Relaxed structures from a DFT study of these cases:
- an O vacancy with added NH near the interface of amorphous HfO2 on amorphous InGa3Zn2O8
- an O vacancy near the interface of amorphous HfO2 on amorphous InGa3Zn2O8

They can include metastable forms and reference structures, such as a clean host or a free molecule. Learned potentials proposed many of the starting structures, and made any amorphous part.

A periodic cell (Ga30HHf40In10NO159Zn20, charge +6), relaxed in r2SCAN:
261
Lattice="11 0 0 0 11 0 0 0 25.96" pbc="T T T"
Ga 0.884 4.886 0.237
O 0.603 1.4 0.5
Ga 1.851 9.363 0.577
O 4.557 5.708 0.742
O 4.399 10.944 0.663
O 0.63 8.007 0.77
O 3.487 8.451 0.921
Zn 4.851 1.854 0.986
In 9.662 2.426 1.042
O 10.281 5.838 0.956
O 7.709 9.927 1.345
O 1.859 5.609 1.691
O 7.277 5.865 1.705
Zn 7.294 0.815 1.76
Zn 7.19 7.951 1.777
In 9.81 9.862 1.861
O 1.039 10.373 1.935
O 3.24 1.966 2.142
O 6.266 2.636 2.133
Zn 5.772 4.583 2.057
Ga 4.575 9.782 2.122
Ga 1.443 1.342 2.192
Ga 0.482 6.848 2.296
O 9.192 7.819 2.346
Zn 2.771 3.863 2.369
In 3.462 6.829 2.448
O 9.353 0.88 2.483
O 0.885 3.179 2.534
O 8.948 3.666 2.562
Ga 8.965 5.527 2.564
O 5.354 8.095 2.757
O 5.814 0.069 3.042
O 4.207 4.825 3.339
O 1.654 7.904 3.262
O 3.377 10.14 3.487
Zn 7.577 2.833 3.618
O 10.637 5.794 3.584
Zn 4.065 1.006 3.728
Ga 1.482 9.742 3.721
Ga 0.398 4.165 4.01
O 1.203 0.785 4.074
O 10.345 9.706 4.059
O 8.228 6.042 4.309
In 10.123 0.849 4.51
In 9.158 7.944 4.482
Ga 6.804 10.637 4.508
Ga 5.586 7.836 4.583
O 3.676 7.018 4.657
O 7.188 8.869 4.726
O 8.069 0.991 4.934
O 10.401 2.975 5.029
O 1.863 4.803 5.083
Ga 3.728 5.156 5.139
O 6.702 3.479 5.169
O 3.638 2.004 5.267
Ga 7.298 5.135 5.569
O 5.883 6.319 5.591
O 1.716 9.551 5.622
Ga 2.905 8.219 5.806
O 5.918 0.289 5.999
In 1.926 1.174 6.083
Zn 5.074 2.856 6.148
O 4.693 8.734 6.242
O 9.891 7.869 6.427
Zn 1.272 5.76 6.64
O 10.846 0.373 6.687
Ga 7.482 1.228 6.719
Zn 0.058 9.378 6.67
Ga 10.474 3.369 6.807
O 4.193 4.537 6.852
Ga 4.816 10.372 7.102
O 10.591 5.146 7.16
Zn 5.84 7.303 7.212
O 7.94 5.208 7.341
O 2.235 7.291 7.279
O 1.098 2.676 7.355
O 3.162 0.081 7.51
Ga 9.29 6.525 7.532
O 6.295 2.333 7.624
O 9.074 2.37 7.569
O 8.31 10.869 7.783
O 7.489 7.676 8.178
Ga 9.882 0.757 8.283
In 7.687 3.583 8.749
Ga 4.358 4.675 8.744
O 4.808 6.72 8.729
Ga 7.544 9.45 8.723
O 0.529 9.652 8.675
O 5.79 10.189 8.653
Ga 3.044 7.342 8.947
Ga 2.219 10.396 8.936
Zn 1.893 2.885 8.992
Zn 5.388 1.459 9.127
O 3.865 2.918 9.249
O 10.139 6.849 9.178
O 2.719 5.588 9.488
O 3.336 9.052 9.59
O 6.057 4.638 9.747
O 1.78 0.872 9.928
Ga 10.727 8.508 9.876
In 6.539 6.677 9.969
O 9.002 9.33 9.984
O 7.001 2.078 10.147
O 9.812 1.171 10.179
O 9.12 4.038 10.262
Ga 9.527 5.788 10.554
O 6.463 8.719 10.616
Ga 4.863 9.729 10.58
O 4.687 0.532 10.653
O 1.497 3.495 10.811
O 1.187 7.548 10.769
Ga 1.634 5.531 10.945
Zn 0.429 0.359 11.166
Ga 8.151 1.143 11.188
In 3.241 1.904 11.182
O 8.224 6.839 11.229
Zn 6.191 3.301 11.575
Ga 8.095 8.904 11.553
In 10.514 3.113 11.672
O 10.915 5.329 11.667
O 10.917 9.633 11.87
O 4.329 3.322 12.282
O 5.799 6.146 12.325
O 4.524 9.183 12.344
O 8.071 10.656 12.313
Ga 0.948 8.226 12.498
O 7.488 2.14 12.687
N 6.477 5.151 12.704
O 2.265 5.901 12.736
O 2.588 0.708 12.776
O 10.886 1.377 12.823
H 7.924 7.221 12.936
Ga 3.089 4.264 13.2
Zn 5.746 8.102 13.272
O 7.768 8.119 13.307
O 10.633 7.35 13.432
Zn 10.002 10.606 13.386
Zn 3.39 10.097 13.528
O 1.471 3.484 13.615
O 9.726 3.967 13.605
Hf 0.179 5.377 13.749
O 7.048 5.265 13.797
O 2.125 8.508 13.893
Hf 7.274 0.872 14.255
Hf 1.581 1.476 14.305
O 4.054 5.113 14.572
Hf 3.083 6.983 14.816
Zn 9.265 7.804 14.8
O 8.782 10.694 14.948
O 4.933 7.79 14.981
O 0.346 10.835 14.998
O 5.724 1.976 15.052
O 5.94 10.451 15.122
O 9.757 5.88 15.244
Hf 8.623 4.16 15.316
O 8.455 2.162 15.395
O 1.418 5.782 15.353
O 2.859 10.753 15.373
O 3.211 2.384 15.469
Hf 4.979 3.722 15.635
O 0.572 2.178 16.037
Hf 9.912 0.959 16.215
O 7.916 7.869 16.204
Hf 4.553 0.587 16.309
O 6.794 4.601 16.306
Hf 1.3 9.506 16.335
Hf 6.121 8.837 16.404
O 2.614 7.872 16.555
O 10.726 7.968 16.621
Hf 0.077 5.917 16.894
O 9.808 4.235 16.985
Hf 2.105 2.808 17.267
O 4.236 3.811 17.402
O 4.657 9.818 17.437
O 10.263 10.373 17.509
O 5.956 1.221 17.703
O 5.377 7.318 17.675
O 1.511 4.61 17.883
Hf 9.043 8.601 17.854
O 3.447 1.455 17.964
O 9.471 1.789 18.016
Hf 6.671 5.862 17.951
O 7.346 9.728 17.961
O 2.053 10.063 17.994
Hf 3.501 8.174 18.457
O 1.001 1.864 18.722
O 8.231 6.821 18.654
Hf 10.324 3.534 18.935
O 10.709 5.812 18.899
Hf 5.213 2.755 18.967
O 1.612 7.672 19.156
O 5.96 4.731 19.313
Hf 6.571 0.1 19.418
Hf 10.175 0.427 19.361
O 3.677 6.317 19.493
Hf 2.727 0.382 19.553
O 10.02 8.449 19.592
O 8.759 4.393 19.829
O 6.987 2.141 19.882
Hf 1.688 5.716 19.884
O 3.559 9.485 20.045
O 4.719 0.972 20.109
O 8.467 10.805 20.186
O 0.834 10.729 20.292
O 0.702 3.97 20.436
Hf 9.408 6.339 20.438
O 4.099 3.415 20.487
O 9.933 2.081 20.567
Hf 0.767 8.729 20.708
O 6.232 9.791 20.999
O 2.397 1.588 21.225
Hf 4.615 5.314 21.171
O 0.299 6.737 21.331
Hf 7.757 3.325 21.377
O 8.114 7.59 21.356
Hf 0.615 2.323 21.667
O 2.601 5.63 21.703
O 6.548 4.883 21.859
Hf 4.431 9.054 21.926
Hf 8.136 9.559 21.893
O 5.275 7.158 21.951
O 10.267 9.448 22.018
Hf 4.247 2.042 22.133
O 2.325 8.425 22.085
O 9 5.285 22.224
O 6.272 2.205 22.513
O 4.234 10.971 22.558
O 4.209 4.026 22.921
Hf 7.191 6.58 22.905
O 8.746 2.752 23.05
Hf 1.684 6.757 23.135
O 0.559 3.499 23.235
O 0.432 0.955 23.318
O 7.221 8.623 23.498
O 8.682 10.721 23.531
Hf 10.685 10.167 23.838
Hf 9.661 4.383 23.963
O 0.387 8.22 23.987
O 4.293 8.906 24.047
O 3.215 1.746 24.086
Hf 7.14 2.15 24.429
O 3.161 6.346 24.409
O 0.352 5.794 24.519
O 5.851 5.926 24.465
O 8.636 6.369 24.528
O 6.092 0.279 24.646
Hf 3.946 10.855 24.597
Hf 1.306 2.183 24.77
Hf 4.173 4.457 24.843
O 1.923 10.36 25.004
O 8.095 3.843 25.194
Hf 7.505 9.939 25.181
O 5.462 2.98 25.394
Hf 4.69 7.442 25.395
Hf 10.227 7.354 25.407
O 9.621 9.379 25.537
O 10.715 3.51 25.578
O 2.375 3.821 25.615
Zn 7.282 5.475 25.802
O 8.21 1.177 25.901
O 6.39 8.304 25.935

A periodic cell (Ga30HHf40In10NO159Zn20, charge +4, net moment 2 μB), relaxed in r2SCAN:
261
Lattice="11 0 0 0 11 0 0 0 25.96" pbc="T T T"
Ga 0.884 4.92 0.187
O 0.631 1.448 0.48
Ga 1.831 9.429 0.569
O 4.367 10.972 0.641
O 4.542 5.754 0.75
O 10.316 5.899 0.946
O 0.482 8.187 0.87
O 3.444 8.481 0.903
Zn 4.853 1.867 0.973
In 9.695 2.448 1.04
O 7.755 9.958 1.32
O 1.862 5.641 1.641
Zn 7.326 0.839 1.748
O 7.223 5.875 1.736
Zn 7.14 7.985 1.759
In 9.836 9.823 1.845
O 1.085 10.444 1.962
O 3.239 1.999 2.136
O 6.271 2.65 2.121
Zn 5.737 4.59 2.059
Ga 4.55 9.809 2.103
Ga 1.449 1.362 2.196
Zn 2.735 3.889 2.332
Ga 0.504 6.858 2.284
In 3.48 6.842 2.444
O 9.078 7.788 2.38
O 9.377 0.889 2.466
O 0.868 3.187 2.549
O 8.962 3.726 2.525
Ga 8.943 5.606 2.561
O 5.313 8.119 2.786
O 5.815 0.089 3
O 1.697 7.916 3.22
O 4.164 4.817 3.334
O 3.39 10.182 3.501
Zn 7.596 2.903 3.59
O 10.639 5.829 3.572
Zn 4.071 1.045 3.726
Ga 1.514 9.743 3.733
Ga 0.333 4.174 4.013
O 10.334 9.682 4.024
O 1.193 0.795 4.113
O 8.243 6.013 4.347
In 10.106 0.824 4.512
In 9.108 7.944 4.513
Ga 6.78 10.647 4.481
Ga 5.548 7.849 4.63
O 3.645 6.972 4.691
O 7.151 8.885 4.723
O 8.055 0.966 4.947
O 10.317 2.979 5.012
O 6.679 3.498 5.13
O 1.791 4.785 5.107
Ga 3.644 5.108 5.13
O 3.62 2.075 5.241
Ga 7.276 5.138 5.599
O 5.905 6.361 5.641
O 1.67 9.451 5.614
Ga 2.858 8.134 5.874
O 5.862 0.283 5.964
In 1.907 1.255 6.083
Zn 5.08 2.877 6.135
O 4.643 8.698 6.264
O 9.797 7.878 6.473
O 10.833 0.358 6.703
Ga 7.444 1.173 6.733
Zn 1.227 5.688 6.725
Zn 0.027 9.345 6.68
Ga 10.372 3.375 6.796
O 4.181 4.553 6.841
Ga 4.767 10.357 7.071
O 10.5 5.149 7.166
O 1.053 2.766 7.293
O 2.183 7.226 7.347
Zn 5.72 7.229 7.314
O 3.108 0.073 7.449
O 7.902 5.144 7.37
O 6.264 2.312 7.605
O 9.027 2.328 7.582
Ga 9.191 6.535 7.601
O 8.259 10.802 7.777
O 7.424 7.588 8.211
Ga 9.833 0.697 8.286
O 5.739 10.162 8.615
Ga 4.266 4.654 8.747
Ga 7.485 9.37 8.743
O 0.505 9.562 8.653
In 7.648 3.548 8.787
O 4.679 6.698 8.848
Ga 2.161 10.385 8.881
Zn 1.752 2.87 8.988
Zn 5.304 1.489 9.101
Ga 2.859 7.299 9.098
O 3.758 2.893 9.202
O 10.106 6.81 9.238
O 2.596 5.469 9.466
O 3.276 9.057 9.553
O 5.973 4.571 9.744
O 1.658 0.874 9.804
Ga 10.694 8.491 9.911
O 8.954 9.273 9.981
O 9.765 1.072 10.148
O 6.941 2.013 10.13
In 6.398 6.603 10.121
O 9.056 4.004 10.341
O 6.428 8.709 10.542
Ga 4.832 9.725 10.479
O 4.571 0.521 10.574
Ga 9.484 5.757 10.625
O 1.262 7.451 10.729
O 1.369 3.403 10.826
Ga 1.604 5.362 10.998
Ga 8.126 1.059 11.133
In 3.117 1.875 11.122
Zn 0.43 0.354 11.201
O 8.156 6.808 11.248
Ga 8.036 8.779 11.543
Zn 6.138 3.242 11.589
O 10.878 5.304 11.75
O 10.921 9.512 11.77
In 10.383 3.115 11.854
O 4.248 3.162 12.298
O 5.654 5.982 12.321
O 4.506 9.229 12.261
O 7.997 10.576 12.263
Ga 0.945 8.12 12.47
O 2.271 0.577 12.559
O 7.513 2.104 12.627
O 2.31 5.77 12.739
O 10.704 1.298 12.826
N 6.274 4.997 12.773
H 7.535 7.197 13.136
Ga 3.089 4.114 13.323
O 7.663 8.141 13.344
Zn 3.246 10.085 13.321
Zn 9.926 10.48 13.306
O 10.64 7.286 13.474
Zn 5.812 8.849 13.538
O 1.427 3.379 13.597
O 9.788 3.975 13.807
O 2.152 8.418 13.839
Hf 0.243 5.336 13.867
Hf 7.246 0.881 14.209
Hf 1.524 1.355 14.293
O 4.114 5.013 14.593
Hf 3.237 6.905 14.704
O 8.696 10.632 14.85
O 5.613 1.968 14.927
Zn 9.323 7.623 14.87
O 5.002 7.783 14.947
O 0.292 10.624 14.905
O 5.904 10.409 14.997
Hf 5.676 3.959 15.185
O 2.899 10.725 15.17
O 1.645 5.684 15.312
O 8.351 2.125 15.41
O 2.97 2.276 15.504
O 7.29 5.016 15.553
O 10.068 5.853 15.569
Hf 9.073 4.045 15.803
O 0.368 1.969 15.854
Hf 9.793 0.784 16.147
Hf 4.44 0.759 16.242
O 7.982 7.933 16.169
Hf 1.422 9.435 16.161
O 2.653 7.741 16.507
Hf 6.121 8.814 16.464
O 10.86 8.062 16.636
O 10.934 4.059 17
Hf 1.772 2.94 17.142
O 5.367 4.012 17.093
Hf 0.634 6.139 17.056
O 4.608 9.815 17.404
O 10.054 10.36 17.546
O 5.908 1.157 17.616
O 5.464 7.247 17.609
O 8.425 4.294 17.708
O 2.002 10.262 17.775
O 3.461 1.85 17.907
O 9.467 1.831 17.905
Hf 6.848 5.618 17.866
Hf 9.038 8.529 17.852
O 2.135 4.817 17.963
O 7.314 9.669 17.983
Hf 3.618 8.087 18.407
O 0.99 1.827 18.623
O 8.191 6.856 18.722
Hf 5.248 2.836 18.831
Hf 10.063 3.645 18.915
O 10.726 5.757 18.871
O 1.636 7.546 18.927
Hf 6.511 0.086 19.34
Hf 10.149 0.479 19.277
Hf 2.673 0.514 19.372
O 6.079 4.763 19.452
O 3.811 6.454 19.631
O 10.121 8.41 19.565
O 6.944 2.131 19.783
Hf 1.783 5.639 19.906
O 4.656 0.965 19.995
O 3.361 9.464 19.963
O 8.435 10.833 20.126
O 8.844 4.527 20.241
O 0.825 10.758 20.178
O 0.72 3.945 20.331
O 4.173 3.46 20.434
O 9.883 2.109 20.498
Hf 9.464 6.482 20.479
Hf 0.918 8.758 20.539
O 6.183 9.815 20.948
O 2.358 1.638 21.13
Hf 4.735 5.354 21.195
Hf 7.617 3.299 21.323
O 0.421 6.782 21.26
O 8.072 7.695 21.321
Hf 0.569 2.363 21.589
O 2.667 5.606 21.727
Hf 8.142 9.637 21.831
Hf 4.393 9.074 21.858
O 10.313 9.464 21.936
Hf 4.204 2.053 22.039
O 6.638 4.931 21.996
O 5.303 7.213 21.998
O 2.331 8.443 22.063
O 6.229 2.167 22.484
O 9.145 5.713 22.454
O 4.205 10.991 22.502
O 4.252 4.016 22.904
O 8.71 2.864 22.957
Hf 7.256 6.696 22.961
Hf 1.677 6.782 23.084
O 0.516 3.53 23.18
O 0.437 0.989 23.266
O 7.238 8.723 23.491
O 8.704 10.792 23.466
Hf 10.697 10.185 23.748
Hf 9.662 4.43 23.917
O 3.193 1.766 24.025
O 0.423 8.252 23.983
O 4.279 8.945 24
Hf 7.119 2.212 24.403
O 3.141 6.374 24.398
O 0.346 5.834 24.501
O 5.827 5.984 24.483
O 6.088 0.332 24.637
Hf 3.951 10.892 24.551
Hf 1.296 2.208 24.721
O 8.538 6.548 24.72
Hf 4.176 4.503 24.803
O 1.926 10.403 24.984
O 8.07 3.916 25.124
Hf 7.526 9.994 25.151
O 5.453 3.017 25.389
Hf 10.231 7.402 25.387
Hf 4.661 7.492 25.365
O 9.616 9.436 25.461
O 10.704 3.55 25.553
O 2.372 3.849 25.564
Zn 7.244 5.5 25.831
O 8.207 1.251 25.871
O 6.322 8.415 25.941

A periodic cell (Ga30HHf40In10NO159Zn20, charge +5, net moment 1 μB), relaxed in r2SCAN:
261
Lattice="11 0 0 0 11 0 0 0 25.96" pbc="T T T"
Ga 0.883 4.903 0.211
O 0.617 1.41 0.505
Ga 1.844 9.364 0.582
O 4.546 5.715 0.735
O 4.391 10.949 0.661
O 0.626 8.001 0.751
O 10.269 5.843 0.939
O 3.486 8.457 0.925
Zn 4.841 1.861 0.982
In 9.682 2.422 1.063
O 7.689 9.934 1.343
O 1.851 5.603 1.678
O 7.26 5.865 1.693
Zn 7.287 0.827 1.751
Zn 7.162 7.953 1.798
In 9.793 9.855 1.872
O 1.026 10.366 1.942
O 3.23 1.974 2.139
O 6.253 2.643 2.126
Zn 5.751 4.588 2.056
Ga 4.564 9.787 2.13
Ga 1.439 1.332 2.208
Ga 0.473 6.84 2.28
O 9.166 7.816 2.344
Zn 2.743 3.865 2.366
O 9.349 0.875 2.493
In 3.456 6.832 2.472
O 0.87 3.169 2.573
O 8.932 3.668 2.557
Ga 8.946 5.529 2.56
O 5.327 8.093 2.8
O 5.802 0.081 3.032
O 1.658 7.896 3.226
O 4.171 4.834 3.345
O 3.363 10.162 3.483
Zn 7.564 2.839 3.622
O 10.622 5.794 3.572
Zn 4.061 1.021 3.735
Ga 1.484 9.72 3.733
Ga 0.378 4.171 4.044
O 1.193 0.768 4.085
O 10.332 9.691 4.058
O 8.197 6.039 4.292
In 10.112 0.84 4.529
In 9.135 7.934 4.489
Ga 6.794 10.642 4.496
Ga 5.564 7.847 4.646
O 3.644 6.999 4.71
O 7.176 8.878 4.711
O 8.052 0.995 4.936
O 10.373 2.978 5.049
O 6.651 3.507 5.135
O 1.818 4.807 5.145
Ga 3.678 5.133 5.156
O 3.618 2.042 5.256
Ga 7.275 5.144 5.573
O 1.696 9.483 5.621
O 5.893 6.354 5.661
Ga 2.89 8.173 5.905
O 5.891 0.278 5.982
In 1.914 1.193 6.082
Zn 5.073 2.849 6.161
O 4.681 8.705 6.29
O 9.843 7.865 6.438
O 10.839 0.356 6.668
Ga 7.473 1.179 6.737
Zn 0.04 9.353 6.669
Ga 10.44 3.372 6.833
Zn 1.273 5.726 6.77
O 4.195 4.539 6.863
Ga 4.812 10.358 7.109
O 10.559 5.143 7.216
O 7.944 5.165 7.323
Zn 5.752 7.222 7.345
O 1.078 2.676 7.356
O 2.205 7.287 7.385
O 3.145 0.063 7.473
O 6.288 2.301 7.619
O 9.061 2.329 7.574
Ga 9.228 6.544 7.571
O 8.306 10.81 7.768
O 7.453 7.609 8.226
Ga 9.874 0.708 8.275
In 7.666 3.563 8.741
Ga 7.512 9.392 8.742
O 0.517 9.669 8.661
O 5.793 10.225 8.653
Ga 4.322 4.638 8.762
O 4.716 6.718 8.892
Ga 2.225 10.379 8.915
Zn 1.898 2.808 8.994
Ga 2.897 7.32 9.135
Zn 5.417 1.404 9.157
O 3.868 2.853 9.248
O 10.15 6.891 9.186
O 2.638 5.45 9.407
O 3.35 9.081 9.61
O 6.028 4.587 9.728
O 1.819 0.85 9.916
Ga 10.726 8.552 9.898
O 8.979 9.342 9.981
O 7.029 2.041 10.147
O 9.832 1.135 10.164
O 9.113 4.043 10.22
In 6.428 6.603 10.17
Ga 9.526 5.79 10.522
O 1.337 7.483 10.644
O 6.462 8.714 10.602
Ga 4.855 9.702 10.644
O 4.76 0.509 10.743
O 1.462 3.395 10.818
Ga 1.64 5.358 10.92
Zn 0.474 0.347 11.166
Ga 8.168 1.055 11.163
In 3.269 1.863 11.197
O 8.245 6.848 11.222
In 10.45 3.08 11.649
Zn 6.232 3.272 11.61
O 10.914 5.306 11.62
Ga 8.09 8.842 11.555
O 0.008 9.54 11.742
O 4.32 3.288 12.302
O 8.146 10.583 12.323
O 5.838 6.055 12.394
Ga 1.05 8.133 12.411
O 4.57 9.098 12.394
O 7.545 2.055 12.662
N 6.571 4.974 12.716
O 2.245 5.843 12.679
O 2.576 0.627 12.752
O 10.881 1.347 12.79
H 7.936 7.147 12.922
Ga 3.097 4.244 13.231
Zn 5.733 7.895 13.299
O 7.78 8.031 13.334
Zn 10.033 10.572 13.347
O 10.682 7.333 13.363
O 9.704 3.98 13.549
O 1.462 3.468 13.61
Zn 3.436 10.056 13.555
Hf 0.189 5.364 13.706
O 2.166 8.464 13.842
O 6.786 4.865 14.062
Hf 7.305 0.867 14.262
Hf 1.623 1.463 14.286
O 3.98 5.132 14.608
Zn 9.259 7.778 14.778
Hf 3.077 7 14.87
O 8.812 10.695 14.949
O 0.375 10.837 14.931
O 5.761 2.025 15.03
O 4.936 7.803 15.048
O 5.936 10.494 15.129
O 9.754 5.881 15.208
Hf 8.597 4.19 15.253
O 1.406 5.792 15.328
O 8.471 2.183 15.377
O 3.24 2.346 15.405
O 2.883 10.73 15.388
Hf 5.211 3.869 15.516
O 0.62 2.182 16.015
Hf 9.952 1.001 16.175
O 7.88 7.832 16.237
Hf 4.564 0.692 16.271
Hf 6.122 8.898 16.422
Hf 1.276 9.562 16.355
O 6.905 4.637 16.484
O 2.593 7.912 16.586
O 10.715 7.968 16.562
Hf 0.073 5.904 16.875
O 9.858 4.214 16.963
Hf 2.184 2.902 17.184
O 4.34 3.842 17.27
O 10.375 10.392 17.385
O 4.693 9.887 17.492
O 5.982 1.268 17.68
O 5.406 7.402 17.74
Hf 9.084 8.64 17.792
O 3.488 1.545 17.93
O 1.563 4.691 17.87
O 7.438 9.821 17.927
O 9.495 1.702 18.02
Hf 6.744 5.979 18.008
O 2.068 10.123 18.009
Hf 3.503 8.256 18.466
O 1.099 1.983 18.678
O 8.311 6.946 18.755
Hf 5.237 2.837 18.9
Hf 10.344 3.45 18.894
O 10.71 5.906 18.876
O 1.595 7.739 19.162
O 5.937 4.841 19.315
Hf 6.55 0.15 19.395
Hf 10.13 0.265 19.366
Hf 2.72 0.49 19.514
O 3.655 6.387 19.497
O 10.076 8.975 19.508
O 8.767 4.367 19.786
O 6.967 2.21 19.855
Hf 1.667 5.768 19.85
O 4.716 1.015 20.081
O 3.48 9.546 20.084
O 0.861 10.864 20.346
O 8.381 10.925 20.285
O 4.123 3.454 20.447
O 0.628 4.026 20.439
O 9.964 2.027 20.512
Hf 9.431 6.237 20.473
Hf 0.835 8.836 20.704
O 6.213 9.763 20.951
Hf 4.607 5.347 21.135
O 2.419 1.67 21.223
O 0.274 6.835 21.286
Hf 7.761 3.328 21.377
O 8.223 7.583 21.389
Hf 0.604 2.316 21.637
O 2.572 5.652 21.68
O 6.555 4.906 21.837
O 5.279 7.178 21.94
Hf 4.44 9.092 21.916
Hf 8.139 9.568 21.874
O 10.285 9.501 22.012
Hf 4.259 2.077 22.107
O 2.327 8.458 22.119
O 9.011 5.208 22.207
O 6.283 2.223 22.507
O 4.258 0.005 22.556
O 4.207 4.05 22.898
Hf 7.166 6.603 22.893
O 8.751 2.724 23.053
Hf 1.676 6.778 23.119
O 0.537 3.485 23.228
O 0.44 0.955 23.309
O 7.176 8.642 23.47
O 8.669 10.709 23.535
Hf 10.677 10.179 23.84
Hf 9.661 4.36 23.965
O 0.366 8.229 23.979
O 4.3 8.928 24.047
O 3.215 1.762 24.08
Hf 7.144 2.153 24.43
O 3.151 6.367 24.395
O 0.341 5.798 24.497
O 5.839 5.939 24.454
O 8.625 6.375 24.494
Hf 3.943 10.874 24.595
O 6.093 0.291 24.657
Hf 1.305 2.188 24.757
Hf 4.171 4.466 24.825
O 1.924 10.365 25.009
O 8.079 3.855 25.18
Hf 7.493 9.933 25.177
O 5.452 2.989 25.383
Hf 10.211 7.358 25.394
Hf 4.673 7.455 25.393
O 9.602 9.375 25.542
O 10.714 3.513 25.585
O 2.369 3.838 25.588
Zn 7.273 5.49 25.788
O 8.221 1.192 25.904
O 6.39 8.29 25.935
